| crystal | space group | functional | birefringence (ne − no) |
|---|---|---|---|
| In₆AlGaPtO₈ | F4̄3m | DFT-PBEsol | 0.000 |
| Li₄HfTi₃Rh₄Pb₄ | P4̄3m | EV93 | 0.000 |
| Sc₂CdS₄ | Fd3̄m | DFT-PBEsol | 0.000 |
| Cu₃InTiSe₄ | P4̄3m | DFT-PBEsol | 0.000 |
| Sc₄MgCdS₈ | F4̄3m | DFT-PBEsol | 0.000 |
| Na₃GaH₆ | Fm3̄m | SG4 | 0.000 |